* copper molybdenum selenide (CuMoSe₄) in P1, triclinic, P1 ordering, 67% unlike pairs: optPBE-vdW (remark: doubtful: it includes the strain energy of another functional's geometry) relative energy vs. the P1̄ ordering with 0% heteroatomic pairs 31.63 meV atom⁻¹